Computed values

Within SevenNet-0+D3(BJ) (machine-learned potential), Cu2InAlO4 (P-3m1) (-1.6% biaxial strain in the (0001) plane) is found to have an E_strain of 4.001 meV/atom and a direction-averaged in-plane stress σip (positive for tension) of -3.500 GPa.
ScInN2 (R-3m) (-1.2% biaxial strain in the (0001) plane) was studied in PET-OMat-S (machine-learned potential), where its E_strain equals 4.452 meV/atom and its direction-averaged in-plane stress σip (positive for tension) equals -4.918 GPa.
MgZn2O3 (Cmc21) (+1% biaxial strain in the (010) plane) was studied in PBE, where its E_strain equals 1.325 meV/atom and its direction-averaged in-plane stress σip (positive for tension) equals 1.795 GPa.
Within PBE+D3(BJ), NbSSe (P6̄m2, No. 187) (+1.5% uniaxial strain along [1-100], other dimensions held) is found to have an E_strain of 1.887 meV/atom and a σ_uniaxial (tensile > 0) of 2.401 GPa.